First-principles data

crystal	case	theory	remark	shortest bond from adsorbate As to surface Ta [Å]
AsH3 adsorbed on bare cubic TaN(100), distorted	coverage 0.65 per nm², intact	vdW-DF2	the thin slab distorts; the surface is metastable, as it has a lower form; at best metastable, as a reacted form is lower in r2SCAN+rVV10	2.87